DFT results

Hf₃Ni₂Zn₉ (space group Immm, No. 71) by DFT-PBEsol -> formation energy -0.3 eV per atom
ScZr₄N₄ (space group I4/m, No. 87), Y on the Sc site, 1 in every 4 substituted by DFT-PBEsol -> density of states within about 0.4 eV of the Fermi level 0.354 states/eV per atom
KAuBr₃ (space group C2/m, No. 12), (100)-oriented surface, 5.4 Å thick film by hybrid DFT (HSE06) -> theoretical band gap 1.3 eV
RbLiSnBr₅Cl (space group P1, No. 1) by SevenNet-l3i5+D3(BJ) (machine-learned potential) -> bulk modulus 12 GPa
Ti₂Rh₂Ni₂GaAl (space group P4̄m2, No. 115), neutral Al-on-Ga antisite defect, 32-atom supercell by DFT-PBEsol -> density of states within about 0.4 eV of the Fermi level 0.849 states/eV per atom
Mg₂Y₄MnCrB₂ (space group I4/mmm, No. 139) by DFT (r2SCAN) -> volume 22 Å³ per atom
Pt₃CuAl₆ (space group P3m1, No. 156), (112̄0)-oriented surface, 8.4 Å thick film by HSE03 (remark: doubtful) -> density of states within about 0.2 eV of the Fermi level 0.316 states/eV per atom
LaRuIn₄, (001) film, thickness t ≈ 15 Å (ordered-cell indices), Sn substitution at the outermost In sites by DFT-PBEsol -> mean distance to the nearest neighbour 2.810 Å, height between the outermost atoms 12.60 Å, distance from a replaced site to the nearest atom of the rest of the film 2.838 Å
Mo₂SSe₂Te, Br on the S site in a sheet, x_Br = 25% by DFT (LDA) (remark: doubtful) -> work function 3.9 eV
CaIrNiP₂ (space group I4̄m2, No. 119), Te on the P site, 1 in every 10 substituted by DFT-PBEsol -> substitution energy 1.4 eV
Fe₃Co₂ (space group P4/mmm, No. 123), (110)-oriented surface, 7.9 Å thick film by DFT (r2SCAN) -> magnetic moment 2.5 μB per atom
TlTaF₆ (space group Fm3̄m, No. 225), vanadium on the Ta site, 1 in every 4 substituted by hybrid DFT (HSE06) (remark: doubtful) -> theoretical widest gap near the Fermi level 3.144 eV